Simulation summary

- Ge₂Te₃ [C2/c]: HSE06 calculated electronic band gap 1.17 eV
- Ag2CO3 [P31c]: HSE06 calculated electronic band gap 2.32 eV [observed: Ag2CO3 (monoclinic, P21/m): band gap = 2.5 eV]
- carbon [Immm]: HSE06+D3 calculated electronic band gap 1.40 eV [observed: C (phase not stated): band gap = 5.4 eV]
- Hf2ZrN4 [Fd-3m]: HSE06 calculated electronic band gap 1.79 eV
- CaO₁₀S₃ [P2₁/c]: an optimally tuned hybrid calculated electronic band gap 9.68 eV
- Au₅Pd₆Zr [Cmmm]: r²SCAN calculated electronic band gap 0.00 eV
- Ag₂MgO₄Si [Pc]: HSE06 calculated electronic band gap 2.42 eV
- tetragonal magnesium orthotitanate: HSE06 calculated electronic band gap 5.24 eV
- ErF₅Sr [P2₁/c]: HSE06 (remark: 4f levels left out) calculated electronic band gap 9.58 eV
- CdCu₂SSe₃Sn [Cm]: HSE06 calculated electronic band gap 0.74 eV
- Al₃OY₆ [Cmc2₁]: r2SCAN+rVV10 calculated electronic band gap 0.00 eV
- Ni₂W [Immm]: r²SCAN calculated electronic band gap 0.00 eV